Crystal & Space group & System & Theory & Remark & Result & experiment \\
\hline
Hf1 N2 Ta1 & P-3m1 & (10-10) facet, t$_{film}$ = 5.2 Å & r²SCAN & - & mean distance to the closest neighbouring atom 2.139 Å; separation of the film's two opposite outermost atomic planes 3.784 Å; shortest interatomic distance d$_{min}$ 2.080 Å & - \\
Y6GaSn2 & P-62m & - & GGA-PBEsol & - & average volume per atom 27.2 Å^3/atom & - \\
GeSb3Se6 & P1 & Cl substituting for Se (next to 1 Ge and 1 Sb), 1 in 18 & HSEsol & doubtful: the cells may differ in a second way, such as a distortion that only some of them made, so their differences needn't come from the stated change & N(E) within ~0.4 eV of E$_{F}$ 0.332 states/eV per atom & - \\
Hg2 Te3 Zn1 & I-4m2 & (100) facet, t$_{film}$ = 9.0 Å & r²SCAN & - & surface energy 0.19 J m⁻² & - \\
zinc-blende GaP & F-43m & Hf substituting for Ga, 1 in 16 & SCAN & doubtful: the moment doesn't fit the electron count, so bands are partly filled on this k-mesh & computed largest spacing between adjacent energy levels near the Fermi level 1.425 eV; computed highest occupied to lowest unoccupied eigenvalue gap 0.000 eV & undoped GaP (zincblende, F-43m): band gap 2.25 eV (300 K) \\
Al1 Ca1 Ga2 In1 Ir1 & Pmma & (001) facet, t$_{film}$ = 7.1 Å & HSE & - & WF 3.23 eV & - \\
Co1 Ir1 Rh1 V1 & P2/m & - & optB86b-vdW & - & computed E$_{g}$ 0.00 eV & - \\
La1 Mg1 Zn1 & P-62m & - & GGA-PBEsol & - & lowest zone-center optical phonon frequency (negative if imaginary) 73.38 1/cm & - \\
Co2 Ir1 Mo1 & P4/mmm & neutral iridium-on-molybdenum antisite defect, calculated in a cell of 32 atoms & PBEsol+DMFT & - & max. long-lived d moment (PM state) 0.384 μ_B; maximum instantaneous local moment of a d shell 1.768 μ_B & - \\
In4 Pd1 Zn1 & P4/mmm & (101) facet, t$_{film}$ = 7.4 Å & HSE & - & N(E) within ~0.2 eV of E$_{F}$ 0.424 states/eV per atom & - \\
Fe1 Hf3 Mn2 & P4/mmm & (110) facet, t$_{film}$ = 8.8 Å & HSE & - & N(E) within ~0.2 eV of E$_{F}$ 0.424 states/eV per atom; spin polarization near E$_{F}$ -8.44 %; largest atomic spin magnetic moment 3.613 μ_B & - \\
Ge2 Nb1 O6 Y1 & Amm2 & (010) facet, t$_{film}$ = 6.2 Å & HISS & - & E$_{vac}$ − E$_{CBM}$ 2.95 eV & - \\
Al1 Ga2 Ni4 Y1 & R-3m & - & r²SCAN & - & N(E) within ~0.2 eV of E$_{F}$ 0.426 states/eV per atom; modulus of rigidity (Hill average) 58.41 GPa; Hill-averaged Young's modulus 152.2 GPa; C11 242.8 GPa; C12 112.6 GPa; C13 82.36 GPa & - \\
magnesium boron nitride & P4/mmm & neutral magnesium-site vacancy (4-fold site), calculated in a cell of 56 atoms & EV93 & - & net spin magnetisation per cell 2.001 μ_B; largest atomic spin magnetic moment 0.235 μ_B & - \\
β-strontium cyanamide & - & germanium substituting for nitrogen, 1 out of 16 & PET-OMat-S (machine-learned potential) & - & substitutional energy 4.59 eV & - \\
Al1 Co1 Mn2 & F-43m & rhenium substituting for cobalt, 1 out of 8 & MACE-MPA-0 (machine-learned potential) & - & substitutional energy 0.79 eV & - \\